First-principles data

SCAN+rVV10 run on HfScZr6 in #38, neutral Sc self-interstitial (Sc(i)), vs. pure elements, 32 atoms/cell (remark: doubtful: it includes the strain energy of another functional's geometry) finished: formation energy E_f = 2.8 eV
hybrid DFT (HSE06) run on Fe3MnNi2 in #99, (110) facet, 4.0-Å-thick slab (remark: doubtful) finished: electron work function = 4.4 eV
DFT (PBEsol) run on molybdenum diarsenide in #36 finished: calculated bandgap energy = 0.0 eV; vs observed: MoAs2 (C2/m): band gap 0 eV (a metal, no gap)
r2SCAN+SOC run on Pd4Te in #114, (001) facet, 8.6-Å-thick slab finished: near-Fermi-level density of states (DOS, window half-width ≈ 0.2 eV) = 0.760 states/eV per atom
r2SCAN+rVV10 run on γ2-Mn5Al8 in R3m, Ru substituting for Al (next to 8 Al and 3 Mn), 1 in 16 (remark: doubtful: it includes the strain energy of another functional's geometry) finished: substitution energy E_sub = -1.3 eV
DFT (LDA) run on ordered GeSe0.25Te0.75 in #8 finished: calculated widest band gap in the vicinity of the Fermi level = 0.445 eV, calculated energy of the lowest unoccupied state relative to the highest occupied state = 0.445 eV
WC run on ordered In0.2Al0.8P0.6Sb0.4 in #160, (11-20) facet, 4.1-Å-thick slab finished: ionization potential = 5.4 eV
SOGGA run on W4Mo5 in I4/mmm, (110) surface, 13.3 Å film finished: electron work function = 4.7 eV